r²SCAN gives RuCuZn3 (space group Cmcm) an interband ε2 (3 eV) of 13 and an interband ε2 (5 eV) of 8.6.